Calculated properties

compound & space group & functional & ΔH_f [eV/atom] \\
\hline
hexagonal AlAuNiZr & #187 & SevenNet-0 (machine-learned potential) & -0.59 \\
hexagonal GeRhSc & #189 & r2SCAN+rVV10 & -1.07 \\
pyrochlore Lu2Hf2O7 & Fd-3m & DFT-PBEsol & -3.51 \\
tetragonal AgCRuSc2 & #123 & RPA@r2SCAN & -0.40 \\